Compound & Symmetry & Functional & R(450 nm) [%] & R(550 nm) [%] & R(633 nm) [%] & R(650 nm) [%] \\
\hline
Al6HfTa & #123 & DFT-r2SCAN & 57 & 52 & 51 & 51 \\
AsSe2Sn3 & #139 & r2SCAN+rVV10 & 66 & 69 & 65 & 65 \\
Ca2GaGe2 & P4/mbm & DFT-r2SCAN & 50 & 50 & 51 & 51 \\
IrRuSi2Yb & #119 & DFT-r2SCAN & 42 & 45 & 47 & 46 \\
AlGe3La2 & #44 & DFT-r2SCAN & 45 & 44 & 50 & 52 \\
Ba2In3Pt2Sn & #8 & DFT-r2SCAN & 45 & 48 & 51 & 52 \\
DyAuGe & P63mc & DFT-r2SCAN & 60 & 63 & 58 & 57 \\
InNiTb & #189 & DFT-r2SCAN & 51 & 56 & 52 & 52 \\